Simulation summary

With PBE, we obtain for cubic Cl6Cs2GePb [No. 225] a bulk elastic modulus of 24 GPa.
With PBE, we obtain for cubic Co4Si3SnV4 [No. 215] a bulk elastic modulus of 179 GPa.